We ran r2SCAN meta-GGA on calcium silver vanadium oxide (CaAg2V4O12) (P4/nbm, #125) (600 K) and found that its frequency at 50% cumulative lattice thermal conductivity is 54 cm-1 and its frequency at 90% cumulative lattice thermal conductivity is 774 cm-1.
When ScIn(PO4)2 (I-4m2, #119) (300 K) is calculated with r2SCAN meta-GGA, the frequency at 50% cumulative lattice thermal conductivity is 92 cm-1 and the frequency at 90% cumulative lattice thermal conductivity is 246 cm-1.